Simulation summary

* aqueous oxidation of the Si-Si bond of Si(GeH3)(SiH3)(OH)-SiH3 (a cluster model of SiGe) by peracetic acid, 3 additional explicit waters, etchant concentration 1 mol L⁻¹, via a stepwise oxidation mechanism, not the lowest route located: r2SCAN-D4/SMD//B3LYP-D4 (remark: this method missed its lab check) largest free energy barrier at 25 °C measured from the reactants or any preceding minimum 66.4 kJ mol⁻¹